Task: estimate the rev-vdW-DF2 result for the band of the Hf-H stretch of HfH bonded to four O (one mode per cell) at the reacting site after the step O-Hf(OMe)3* → O-HfH(OMe)2* + H2C=O (earlier: Hf(OMe)4 monomer binds at O-H and loses OMe as MeOH) on hydroxylated (101) face of α-cristobalite SiO2 with 4.9 OH nm⁻² present as single silanols (cell covering 1.6 square nanometres) (remark: the product may have lower forms).
Answer: mean length of the stretching bonds 1.848 Å